Within TM, Ge2Ni2PdPt (P4mm) is found to have an average DOS within approximately ±0.4 eV of the Fermi level of 0.243 states/eV per atom.
Within r2SCAN, a neutral Pt monovacancy (8-fold site) in Ca2Ga4InPt3 (P-4m2) (30-atom cell) is found to have an average DOS within approximately ±0.4 eV of the Fermi level of 0.433 states/eV per atom.
Pt2S2Te4Zr (P3m1) was studied in rev-vdW-DF2, where its average DOS within approximately ±0.4 eV of the Fermi level equals 0.443 states/eV per atom.
A Pb-for-Si substitution in CaCu6Si2 (P4/mmm) (1 in 8) was studied in HISS, where its average DOS within approximately ±0.4 eV of the Fermi level equals 0.220 states/eV per atom.